We ran r²SCAN+rVV10 on the reaction C6H6N* + H* → aniline at a full inhibitor layer of aniline (bound by aniline + NH2* → C6H6N* + NH3; 3.8 per nm²) on aminated m-HfO2(001) slab carrying bridge-bonded NH2 (3.8 nm⁻²) and bridge-bonded OH (3.8 nm⁻²) (1.06 nm² periodic slab model) (remark: the slab has a lower form) and found that its H–N separation at the saddle point for the bond that forms is 1.42 angstrom, its O–H separation at the saddle point for the bond that breaks is 1.12 angstrom, its N-Hf interatomic distance at the TS geometry (shorter of two bonds broken in the reaction) is 2.26 angstrom, its nitrogen–hafnium distance in the transition state for the longer of the two such bonds broken in the reaction is 3.39 angstrom, its lower bound on the imaginary frequency of the transition state is 658 cm-1 and its ZPE correction to E_a is -0.15 eV.
We ran transition-state theory on r²SCAN+rVV10 on the reaction [C7H5O2]* + Ru(tmm)(CO)3 → [C7H5O2]Ru(tmm)(CO)2* + CO (Ru(tmm)(CO)3 = tricarbonyl(trimethylenemethane)ruthenium) at a full inhibitor layer of benzoic acid (bound by PhCOOH → C7H5O2* + ½ H2; 5.6 per nm²) on clean TiN (100) facet (surface cell area 1.78 nm², p = 10 Pa) (remark: not checked against measurements; a structure isn't fully relaxed; from a constrained structure, not a true saddle; its electronic state is in doubt; other bonds change too; with estimated vibrations) and found that its log10 of the attempt frequency for reaction from the adsorbed state in s⁻¹ at 250 °C is 11.3 and its log10 of the forward rate constant from the adsorbed state (s⁻¹) at 250 °C is -140.3.